crystal  space group  case  functional  result
Ta₃W  -  (110) surface slab, slab thickness of about 9 Å  HISS  theoretical energy gap 0.00 eV
Sr₄CaCdPNBi₂  P4mm  -  PBEsol  mean atomic volume 29.5 Å^3/atom